Simulation summary

[r2SCAN] CuGaC4P4 in No. 215: mean electronic relative permittivity = 3.452, long-wavelength refractive index (mean over directions) = 1.858, birefringence (extraordinary less ordinary index) = 0.000
[PBEsol] NaGaGeO4 in No. 82: mean electronic relative permittivity = 2.928, mean lattice thermal conductivity at 300 K = 3.879 W/(m K), lattice thermal conductivity across the c axis at 300 K = 4.054 W/(m K), lattice thermal conductivity along the c axis at 300 K = 3.527 W/(m K), mean lattice thermal conductivity at 300 K with a single isotope of each element = 3.888 W/(m K), long-wavelength refractive index (mean over directions) = 1.711
[PBEsol] AuGaSeS in No. 5: mean electronic relative permittivity = 7.650, long-wavelength refractive index (mean over directions) = 2.766
[r2SCAN+D3(BJ)-ATM] Cs3H2F in No. 69: mean electronic relative permittivity = 2.733, long-wavelength refractive index (mean over directions) = 1.653
[PBEsol] wurtzite boron monophosphide in No. 186: mean electronic relative permittivity = 9.259; vs observed: BP (zincblende, F-43m): electronic permittivity = 8.6
[r2SCAN] ordered Ba0.5Sr1.5MgSb2 in No. 8: mean electronic relative permittivity = 8.359, long-wavelength refractive index (mean over directions) = 2.891
[PBEsol] B6Sb5P in P31m (remark: doubtful): mean electronic relative permittivity = 11.20, long-wavelength refractive index (mean over directions) = 3.346
[PBEsol] Na3Cu2AuC6 in No. 12 (remark: doubtful): mean electronic relative permittivity = 5.057, long-wavelength refractive index (mean over directions) = 2.249